Computed values

Mg₆TeS₅ (P31m, no. 157) / TPSS (remark: doubtful: it includes the strain energy of another functional's geometry) / mixing enthalpy with respect to P63mc MgTe and P63mc MgS: 16.65 meV/atom